Computed values

Q: What does DD-PBE0 on HSE06 geometries give for the magnesium–fluorine complex (Mg(Al)–F(O)) in theta-alumina (charge -1, spin 1/2, on the O site with 3 Al at a mean 1.83 Å and the Al site with 6 O at a mean 1.93 Å, about C1 symmetry, nucleus: Al with 4 O at 1.74 to 1.84 Å, 2.63 Å from the atom with the most spin) (remark: this charge is never the stable one; the isotropic part lacks core polarization)?
A: The isotropic component of the aluminum-27 hyperfine interaction is 160 MHz and the axial part b of the aluminum-27 hyperfine interaction (A∥ = A_iso + 2b) is 14.2 MHz.

Task: estimate the r2SCAN with half a core hole result for an O atom (neighbours Ga at 2.00 Å (which has 5 O), In at 2.11 Å (6 O), In at 2.16 Å (6 O), In at 2.21 Å (5 O)) in amorphous In-Ga oxide (In:Ga = 2:1) (defect-free, quenched sample 7, 1 eV broadening, energy scale calibrated to ZnO's measured peak) (remark: such values missed their lab check; a learned potential made the glass).
Answer: photon energy at which the O K-edge absorption cross section first reaches 0.25 Mb 531.65 eV, center of mass of the O K-edge XAS spectrum between 528 and 548 eV 539.08 eV, O K-edge XAS peak position (1st of 3 peaks) 534.0 eV, energy position of oxygen K-edge XANES peak 2 of 3 537.4 eV and O K-edge photoabsorption peak location (no. 3 of 3) 540.1 eV

Task: estimate the HSE06 ΔSCF on r2SCAN+rVV10 geometries result for a surface N atom (bonded to H and 2 Si; level with the adsorbate-free surface's top heavy atom) beside reacted HCl (split into Cl (on Si) and H (on N)) on bare (10-10) face of beta-Si3N4 (coverage 0.76 per nm²) (remark: its lab check passed, but had no case like this; other products may be lower).
Answer: N 1s core-level binding energy (CLBE, from the surface's pre-adsorption vacuum level, aligned to one measured peak) 403.43 eV and binding energy offset of the nitrogen 1s photoemission peak from the substrate's own peak -0.16 eV

Task: estimate the PBEsol ΔSCF on r2SCAN+rVV10 geometries result for a Mo atom (in Cl3HMoO; bonded to O and 3 Cl, and to 2 O of the surface) of the adsorbed product of the step O-MoCl4* + H2O → O-MoCl3(OH)* + HCl (earlier: MoCl5 binds at O-H and loses Cl as HCl) on hydroxylated monoclinic HfO2(-111), with 2.3 terminal OH and 2.3 bridging OH per nm² (coverage 0.76 per nm²) (remark: not checked against measurements; the product may have lower forms; about the mean of a spin-split line; functionals disagree widely; less sure for a transition metal in a compound).
Answer: Mo 3d5/2 chemical shift relative to Mo bonded to 6 C in gas-phase hexacarbonylmolybdenum(0) 1.67 eV

Q: What does PBEsol give for vacancies created by randomly removing Si atoms in orthorhombic ScSi (scandium monosilicide) in Cmcm (6.2 per 100 lattice sites, or 12% of the Si sites, begun with parallel moments) (remark: from only two cells; relaxed without spin)?
A: The site-averaged absolute magnetic moment is 0.00 Bohr magnetons and the maximum magnitude of the on-site magnetic moment is 0.06 Bohr magnetons.

Task: estimate the dielectric-dependent range-separated hybrid r2SCAN result for a single B atom adsorbed on a suspended 2H-MoSe2 monolayer (remark: the same atoms are lower as another defect; such values missed their lab check).
Answer: ε(0/1-) − E_v 2.03 eV, E_c − ε(0/1-) 0.41 eV and CTL (0/-1) w.r.t. vacuum -3.96 eV

Q: What does LAK on r2SCAN geometries give for an O atom (bonded to 2 In and 2 Zn; 3.09 Å from the defect) at interstitial H (charge -1; as a hydroxyl; nearest metals In at 2.3 Å, Zn at 2.5 Å, In at 2.5 Å, In at 2.7 Å and Zn at 3.0 Å) in amorphous indium gallium zinc oxide with an atomic ratio of In:Ga:Zn = 5:1:3 (remark: such values missed their lab check; a learned potential made the glass; metals trap two of the electrons, and in HSE06 such forms are almost never as stable as charge +1; includes a lasting rearrangement of the glass)?
A: The ¹⁷O quadrupolar coupling constant C_Q is -1.20 MHz.

Task: estimate the r2SCAN+rVV10 result for the reaction O-Zr(NEtMe)3* + H → O-Zr(NEtMe)2(NMeCHMe)* + H2 (hydrogen abstraction by a radical; following O-H* + Zr(NEtMe)4 → O-Zr(NEtMe)3* + HNEtMe; the grafted Zr is bonded to one O and one OH of the surface) on α-cristobalite SiO2(101) with a single-silanol density of 4.9 nm⁻² (1.63 nm² cell) (remark: not checked against measurements; no other adsorption site was searched).
Answer: binding energy of the reactant to the surface (negative if bound) -0.11 eV

Task: estimate the PBEsol on HSE06 geometries result for the nitrogen–boron complex (N(O)–B(Si)) in sinoite (disilicon dinitride oxide) (charge 0, spin 1, about C1 symmetry, nucleus: N with 1 B at 1.59 Å and 1 Si at 1.80 Å, part of the defect and with the most spin).
Answer: ¹⁴N isotropic hyperfine coupling constant 17.3 MHz, ¹⁴N anisotropic hyperfine constant b (A∥ = a + 2b) -17.0 MHz, ¹⁴N quadrupole coupling constant e²qQ/h -2.56 MHz and integrated spin magnetization in the atom's Voronoi volume 1.383 electrons

Task: estimate the BEEF-vdW on rescaled rev-vdW-DF2 geometries result for Rh in place of one Ir atom in the top plane of the Ir(100) surface (remark: the same calculation in rev-vdW-DF2 missed its lab check on pure metals; the real surface reconstructs, unlike this one).
Answer: formation energy of substitutional Rh on the Ir site (referenced to the elemental solids) -0.31 eV and solute segregation energy (zero at the corresponding site 3.8 Å deep, negative where this site is more stable) -0.24 eV

Q: What does PBE0-D3(BJ)//ωB97X-D3(BJ) give for the reactant complex of the gas-phase ligand exchange Rh(acac)(cod) + Al(CH3)2Cl → Rh(cod)Cl + Al(acac)(CH3)2 (singlet; acac: acetylacetonate, cod: 1,5-cyclooctadiene) (remark: not checked against measurements)?
A: The enthalpy minus the summed enthalpies of the isolated reactants, all at 298 K is -91.0 kJ mol⁻¹.

Task: estimate the r2SCAN molecular dynamics result for the recoil ejection of Zn from the surface of hydroxylated wurtzite ZnO(0001), with 5.6 bridging OH per nm² (kick along the outward normal to the Zn atom, which has 4 Zn-O bonds to the surface and lies 2.37 Å below the highest atom, 1.08 nm² cell at 0 K, one trajectory after a recoil of 12.24 eV, the departing fragment being the kicked atoms with any ligands that hung on them, less any that have broken away).
Answer: inward force on the departing fragment at 91.23 fs -1.20 eV/Å, inward force on the departing fragment at 109.23 fs 1.11 eV/Å and inward force on the departing fragment at 127.23 fs 1.38 eV/Å

Task: estimate the r2SCAN+rVV10 result for the reaction HCl(g) → HCl(surface, split or whole) on bixbyite-type In2O3(111) with 6.8 HCl per nm² adsorbed on the clean surface (1.78 nm² cell) (remark: not checked against measurements; a rebuilt layer, which a real surface needn't reach).
Answer: integral reaction energy at this coverage, averaged from zero coverage -1.66 eV and average reaction energy from 5.1 per nm² to this coverage -1.09 eV

Task: estimate the r2SCAN+rVV10//rev-vdW-DF2 result for SiH3SiHSiH3/NbSi2(10-12) (Si termination, N(CH3)2 precoverage 3.9 nm⁻²) (1.53 nm² cell) (remark: the same calculation in rev-vdW-DF2 missed its lab check on clean surfaces; the surface itself rearranges; the layer rearranges into a higher form than its reference, and a lower one may exist; an adsorbed state may be short-lived).
Answer: formation energy relative to SiH4(g) and H2(g) -1.14 eV and change in E_ads with respect to the pristine surface (positive = less strongly bound) 0.57 eV

Task: estimate the r²SCAN result for orthorhombic Pca2₁ ZrO2 ((011) film at 0% biaxial strain, lowest unconstrained path found for polarization reversal in 32 formula units) (remark: not checked against measurements).
Answer: polarization switching barrier 41.6 meV per formula unit

Q: What does rev-vdW-DF2//r2SCAN+rVV10 give for the reaction Hf* + 4 F* + 4 Sn(acac)2(g) → Hf vacancy + Hf(acac)4(g) + 4 SnF(acac)(g) at a top Hf atom (originally bonded to 6 F; already out on the surface, 6.3 Å from its lattice site) on fluorinated (-111)-oriented slab of monoclinic HfO2 with 18.3 × 10¹⁴ fluorine atoms per cm² (in a rebuilt form of the surface, 1.31 nm² cell) (remark: r2SCAN+rVV10 missed its lab check on which materials etch; the surface has many rebuilt forms, and lower ones may exist; the surface is metastable, as it has a lower form)?
A: The ΔE_rxn per atom removed (overall reaction) is 1.32 eV.

Q: What does r2SCAN+rVV10//rev-vdW-DF2 give for Al(MeCp)(CH3)2 adsorbed on Al-terminated D023-ZrAl3(110) (remark: the same calculation in rev-vdW-DF2 missed its lab check on binding energies; some starts fell apart, so it may be short-lived)?
A: The harmonic-oscillator adsorption free energy at 10 Pa, 200 °C is -0.16 eV, the harmonic-oscillator adsorption free energy at 10 Pa, 300 °C is 0.15 eV and the harmonic-oscillator adsorption free energy at 10 Pa, 400 °C is 0.45 eV.

Q: What does BEEF-vdW on rev-vdW-DF2 geometries give for an ordered monolayer of the alcohol C10H5F17O (R-OH → RO* + H*, R = 1H,1H,2H,2H-perfluorodecyl, H* on a surface anion) on clean MgO(100) surface (2.84 molecules per nm², 1 per cell) (remark: this kind of calculation missed its lab check; such changes were mostly too negative; protons moved, so the layer isn't quite the equation's product)?
A: The vacuum level shift ΔE_vac on coating, excluding band bending is 0.11 eV.

Q: What does r2SCAN-D4//ωB97X-D3(BJ) give for the gas-phase dissociative electron attachment e⁻ + WCl5(NMe3) → WCl4(NMe3) + Cl⁻ (remark: not checked against measurements)?
A: The reaction threshold energy from thermochemistry at 0 K is -0.84 eV.

Task: estimate the B2GP-PLYP-D3(BJ)//ωB97X-D3(BJ) result for the gas-phase dissociative electron attachment e⁻ + Mg(SiMe3)Cl → MgCl + SiMe3⁻ (remark: not checked against measurements).
Answer: reaction threshold energy from thermochemistry at 0 K 1.60 eV

Q: What does HSE06 give for the zinc–platinum complex (Zn(Si)–Pt(Si)) in diamond cubic silicon (charge -1, spin 1/2, about Cs symmetry) (remark: sensitive to the k-mesh)?
A: The total platinum spin population is 0.23 electrons, the total silicon spin population is 0.75 electrons and the total zinc spin population is 0.02 electrons.

Q: What does rev-vdW-DF2 give for RhCp(CO)2 adsorbed on Rh(100) (remark: an adsorbate's ring lies on the surface, and has nearly left its metal)?
A: The shortest bond from adsorbate Rh to surface Rh is 2.56 Å, the closest C(ads)–Rh(surf) contact is 2.00 Å, the r_max(C–C), adsorbate-internal bonds is 1.48 Å, the longest intra-adsorbate Rh-C bond length is 2.06 Å and the longest intra-adsorbate C-O bond length is 1.20 Å.

Task: estimate the HSE06 result for P on Si's site with added H near the interface of SiO2 on Si0.75Ge0.25(001) strained to Si (3.5 Å into the Si0.75Ge0.25 from interface 1) (remark: one site in one model; not checked against measurements).
Answer: binding energy of H relative to a free H atom (positive if bound), charge state +1 before and after binding 0.83 eV

Q: What does HSE06 on r2SCAN geometries give for an O atom (neighbours Ga at 1.91 Å (which has 4 O), Zn at 2.02 Å (4 O), In at 2.18 Å (4 O), In at 2.21 Å (5 O); 3.13 Å from the defect) at an O vacancy with one H 3.1 Å away (charge 0; as H on metal; the missing O was bonded to 1 In, 1 Ga and 1 Zn; the metals nearest to the vacant site are In at 1.7 Å, Zn at 2.2 Å, Zn at 3.2 Å, In at 3.4 Å and Ga at 3.4 Å) in low-density amorphous InGaZnO4 (4.75 g/cm³) (remark: not checked against measurements; a learned potential made the glass; this form is never the stable one in HSE06)?
A: The contact hyperfine parameter for O-17 is -63.9 MHz, the smallest-magnitude principal value of the ¹⁷O hyperfine tensor is -52.7 MHz, the intermediate-magnitude principal value of the ¹⁷O hyperfine tensor is -53.1 MHz and the largest-magnitude principal value of the ¹⁷O hyperfine tensor is -86.0 MHz.

Task: estimate the ωB97M-V//r2SCAN+rVV10 result for the reaction In(CH3)3(g) → In(CH3)2* + CH3* (dissociative adsorption) at two atoms of one trimer (bare As and bare As) on clean InAs(111)B-(2×2) surface (1.92 nm² cell) (remark: r2SCAN+rVV10 missed its lab check on barriers).
Answer: E_a (relative to the adsorbed state) 1.42 eV, E_TS − E(separated reactants) 0.70 eV and overall reaction barrier, maximum energy rise from any state to a subsequent state 1.42 eV

Task: estimate the r²SCAN result for Te-site-doped CdTe (F-43m) with 4.5×10²⁰ As atoms per cm³ (3.12% of that sublattice) (periodic array of neutral dopants, at the undoped r2SCAN+rVV10 lattice, no spin-orbit coupling) (remark: not checked against measurements).
Answer: zone-folding-corrected Fermi velocity ratio v_F(doped)/v_F(undoped band) 0.98, unfolded spectral weight at the Fermi wave vector k_F 87 %, projection of the band onto As atoms at the Fermi surface 7.0 % and pre-doping band weight on the replaced atom at E_F 2.6 %

Task: estimate the DD-PBE0 on HSE06 geometries result for substitutional vanadium on the titanium site in anatase (titanium dioxide) (charge 0, spin 1/2, about Cs symmetry, nucleus: Ti with 6 O at 1.90 to 1.99 Å, 3.77 Å from the atom with the most spin, mean of 2 alike) (remark: hardly checked against measurements for such a metal).
Answer: isotropic part of the ⁴⁷Ti hyperfine tensor -0.62 MHz and ⁴⁷Ti anisotropic hyperfine coupling b (A∥ = a + 2b) -0.27 MHz

Task: estimate the r2SCAN+rVV10 result for polar o-HfO2 with 6.25% of the cations replaced by Y and 1.56% of the O sites left vacant as compensation (clamped to the polar phase's (111) plane at -3% biaxial strain, in its own lowest orientation, one quasi-random Hf30Y2O63 cell) (remark: not checked against measurements).
Answer: pseudocubic lattice parameter, shortest axis 5.006 Å, second-longest pseudocubic lattice parameter 5.041 Å and longest pseudocubic lattice constant 5.175 Å

Q: What does HSE06 + one-dimensional multiphonon theory give for substitutional cobalt on the titanium site in antiferrodistortive strontium titanate (net spin 2 μB at charge +1 and 1 μB at charge 0) (remark: the same atoms are lower as another defect; the spin is unsure; depends on the cell's size; may include a distortion of the host itself; such values missed their lab check badly, and real capture can be far faster)?
A: The direct NMP hole capture cross section, 300 K, charge state 0 is 3.7e-16 cm², the direct NMP hole capture cross section, 150 K, charge state 0 is 4e-16 cm², the direct NMP hole capture cross section, 450 K, charge state 0 is 3.7e-16 cm², the direct multiphonon rate coefficient for hole capture at T = 300 K into the defect with initial charge q = 0 is 2.4e-09 cm³/s and the activation energy of the hole capture cross section near 300 K for charge state 0 is 0.00 eV.

Q: What does RPBE ΔSCF on r2SCAN+rVV10 geometries give for a C atom (bonded to 2 H, N and C; one of 6 alike) of intact adsorbed Ta(NtBu)(NEt2)3 on bare Mo(110) (coverage 0.65 per nm²) (remark: its lab check passed, but had no case like this)?
A: The binding energy of the C 1s photoemission line (zero at the Fermi level, calibrated using one measured line) is 285.43 eV.

Q: What does DD-RSH-CAM give for substitutional magnesium on the carbon site in orthorhombic Si2CN4 (silicon carbodiimide nitride) in Aea2 (remark: the carriers may be the host's own; a charge may not be stable)?
A: The ε(4+/3+) − E_v is 1.21 eV and the E_c − ε(4+/3+) is 6.25 eV.

Q: What does r2SCAN+rVV10 give for the reaction Zn-O + HF → Zn-F + H-O of one molecule with one Zn-O bond in ZnSnO3 (amorphous) (at one 2.09 Å bond picked as typical, with the attacked Zn bonded to 5 O, and the leaving O to 2 Sn and 1 Zn at angles of 97° and 122° to the bond) (remark: this method missed its lab check on reaction energies; a learned potential made the glass; other bonds change too; the search is unsure in glasses with a metal; the molecule falls apart with no barrier; the attacked bond doesn't fully break; includes a lasting rearrangement of the glass)?
A: The Δ_rG at 25 °C and gas partial pressures of 1 bar each is 0.79 eV, the Δ_rG at 400 °C and gas partial pressures of 1 bar each is 1.38 eV and the Δ_rG at 900 °C and gas partial pressures of 1 bar each is 2.15 eV.